At the r2SCAN on r2SCAN+rVV10 geometries level, a freestanding (101)-oriented ZrO₂ thin film 8 cation layers thick, cut from the ferroelectric orthorhombic Pca2_1 phase (polar axis: c, biaxial strain: +1.5%, adsorbates per 38 Å² cell: 1 OH⁻ (positive face) + 1 H⁺ (negative face)) (remark: not checked against measurements) shows a γ_surf (mean of both faces, relative to the equally strained crystal and free H2O at 0 K) of 1.2 J/m2, an energy relative to the bulk monoclinic (P21/c) phase without strain and free H2O at 0 K of 424.0 meV per cation, an energy of the equally strained parent crystal relative to the unstrained bulk monoclinic (P21/c) phase of 61.4 meV per cation and a reaction energy relative to the bare film per pair of charges added to the surfaces, with uptake of H₂O (negative if favorable) of -2.978 eV.